{"formula": "intermetallic NbIr3Ga2", "sg": "#12", "xc": "PBEsol", "bulk modulus [GPa]": 229}